[r2SCAN+rVV10] polar o-phase (Pca21) ZrO2 (011) film with 8 layers of metal ions and vacuum on both sides, polar axis c, with 1 H2O taken up on each face and 1 × (H⁺ taken off on the positive face and H⁺ added on the negative face) per 38 Å² cell (remark: not checked against measurements; sensitive to the arrangement of H; the k-mesh can miss a band edge): electron affinity E_vac − E_C (bulk E_C, surface with positive bound polarization charge) = 2.87 eV, electron affinity E_vac − E_C (bulk E_C, surface with negative bound polarization charge) = 2.75 eV
[r2SCAN+rVV10] a free-standing (001) film of 6 cation layers cut from polar orthorhombic (Pca21) Hf0.5Zr0.5O2, polar axis c, Hf and Zr in alternate planes, with 4 H2O taken up on each face and 1 × (H⁺ taken off on the positive face and H⁺ added on the negative face) per 26 Å² cell (remark: not checked against measurements; some molecules are loosely bound and turn easily; sensitive to the arrangement of H; the k-mesh can miss a band edge): electron affinity E_vac − E_C (bulk E_C, surface with positive bound polarization charge) = 1.99 eV, electron affinity E_vac − E_C (bulk E_C, surface with negative bound polarization charge) = 2.14 eV
[one-shot HSE06 on r2SCAN+rVV10 orbitals and geometries] vacuum-separated HfO2 (112) slab containing 8 cation planes and constructed from the tetragonal structure (space group P42/nmc), indexed on a 3.6 × 3.6 × 5.2 Å cell, with 1 NH3 taken up on each face per 36 Å² cell (remark: not checked against measurements; it may have no barrier to the lower form; sensitive to the arrangement of H; only metastable; the k-mesh can miss a band edge): E_ea relative to the bulk conduction-band edge (mean of both sides) = 1.79 eV
[HSE06 on r2SCAN+rVV10 geometries] free-standing brookite TiO2 nanosheet with (100) faces and 6 cation layers, indexed on a 9.2 × 5.4 × 5.1 Å cell, with 1 × (O added as a peroxide) on each face per 28 Å² cell (remark: not checked against measurements; the k-mesh can miss a band edge): E_ea relative to the bulk conduction-band edge (mean of both sides) = 5.04 eV
[one-shot HSE06 on r2SCAN+rVV10 orbitals and geometries] freestanding (100)-oriented cubic fluorite CeO2 (Fm-3m) film 6 cation layers thick, bare (remark: not checked against measurements; one-shot gaps come out too wide in this compound; the k-mesh can miss a band edge): E_ea relative to the bulk conduction-band edge (mean of both sides) = 3.67 eV